Computed values

AlEt3 adsorbed on Si(100)-(2×1), with one H on each dimer atom, coverage 0.85 per nm², intact / rev-vdW-DF2//r²SCAN+rVV10 (remark: not checked against measurements; counts from the monomer, though the vapour can be largely dimers) / adsorbate binding energy E_b (more negative = stronger binding) -0.67 eV
benzotriazole adsorbed on amorphous SiO2 with 4.1 F per nm², adsorbed without dissociation, 0.69/nm² / r²SCAN+rVV10 (remark: not checked against measurements; one small patch, and a learned potential made the glass; the surface is metastable, as it has a lower form) / adsorbate binding energy E_b (more negative = stronger binding) -0.84 eV
phenol adsorbed on amorphous Al2O3 with 7.2 OH per nm², coverage 0.90 per nm², intact / HSE06-D3//r²SCAN+rVV10 (remark: not checked against measurements; one small patch, and a learned potential made the glass; the surface is metastable, as it has a lower form) / adsorbate binding energy E_b (more negative = stronger binding) -1.24 eV
H2 adsorbed on (112)-oriented, Si-terminated tetragonal MoSi2 after predeposition of 16.9 Si atoms per nm², slab area 1.24 × 10⁻¹⁴ cm² per cell / rev-vdW-DF2 (remark: this method missed its lab check on clean surfaces; the surface itself rearranges; the layer rearranges into a lower form than its reference; the layer has a lower arrangement that the search missed) / adsorption energy ΔE_ads (exothermic negative) -0.08 eV / shift in adsorption energy vs. the clean surface (positive if weaker) -0.02 eV
atomic O adsorbed on β-Si3N4(0001) with 6.0 Si-H and 6.0 NH per nm², surface coverage 0.67 /nm² / ωB97M-V//r²SCAN+rVV10 (remark: not checked against measurements; at best metastable, as a reacted form is lower in r2SCAN+rVV10; a bond of the surface opens) / adsorbate binding energy E_b (more negative = stronger binding) -2.56 eV / E_ad referenced to 0.5 O2 0.11 eV
Hf(NMe2)4 adsorbed on chlorinated monoclinic HfO2(-111), with 2.3 terminal Cl and 6.9 bridging Cl per nm², adsorbed without dissociation, 0.76/nm² / RPA+rSE@PBEsol//r²SCAN+rVV10 (remark: not checked against measurements; probably bound too strongly, as single excitations are large) / adsorbate binding energy E_b (more negative = stronger binding) -0.82 eV
Mo(110) with adsorbed H2O and no other surface species or termination layer, adsorbed without dissociation, 0.89/nm² / vdW-DF2 (remark: the same calculation in r2SCAN+rVV10 missed its lab check; at best metastable, as a reacted form is lower in r2SCAN+rVV10) / adsorbate binding energy E_b (more negative = stronger binding) -0.52 eV
Ru(0001) with adsorbed CO and no other surface species or termination layer, adsorbed without dissociation, 0.99/nm² / rev-vdW-DF2 (remark: the same calculation in r2SCAN+rVV10 missed its lab check) / adsorbate binding energy E_b (more negative = stronger binding) -2.03 eV
SiH2I2 adsorbed on bare monoclinic ZrO2(-111), coverage 0.75 per nm², intact / ωB97M-V//r²SCAN+rVV10 (remark: not checked against measurements; partly dissociated, with a bond stretched by over 18%; at best metastable, as a reacted form is lower in r2SCAN+rVV10) / adsorbate binding energy E_b (more negative = stronger binding) -2.12 eV
F adatom on the bare β-Mo2N(001) surface, surface coverage 0.69 /nm² / r²SCAN+rVV10 (remark: this method missed its lab check; the surface is metastable, as it has a lower form; a bond of the surface opens) / adsorbate binding energy E_b (more negative = stronger binding) -5.30 eV / E_ad referenced to 0.5 F2 -4.44 eV